Computed values

We ran r²SCAN on La₁₂MgNi₆ intermetallic (Im-3, #204) and found that its unscreened plasma energy of free electrons is 2.23 eV, its lowest plasmon is 10.59 eV, its plasmonic quality −ε1/ε2 at 633 nm is 0.39, its sunlight absorbed by an opaque piece is 37 %, its daylight through a 10 nm film is 27 % and its mean interband ε2 from 800 to 2500 nm is 50.

We ran r²SCAN on PdZnAl intermetallic (I4mm, #107) and found that its unscreened plasma energy of free electrons is 6.90 eV, its least unscreened plasma energy over polarisations is 5.79 eV, its lowest plasmon is 16.10 eV, its plasmonic quality −ε1/ε2 at 633 nm is 0.38, its sunlight absorbed by an opaque piece is 36 % and its daylight through a 10 nm film is 29 %.

We ran r²SCAN on TaIr intermetallic (Pmma, #51) and found that its unscreened plasma energy of free electrons is 5.42 eV, its least unscreened plasma energy over polarisations is 4.47 eV, its lowest plasmon is 14.92 eV, its sunlight absorbed by an opaque piece is 39 %, its daylight through a 10 nm film is 21 % and its width of hyperbolic range is 0.00 eV.

When Y₆Cu₅Al intermetallic (Cmmm, #65) is calculated with r²SCAN, the unscreened plasma energy of free electrons is 3.36 eV, the least unscreened plasma energy over polarisations is 3.20 eV, the lowest plasmon is 12.21 eV, the plasmonic quality −ε1/ε2 at 633 nm is 0.17, the sunlight absorbed by an opaque piece is 43 % and the daylight through a 10 nm film is 40 %.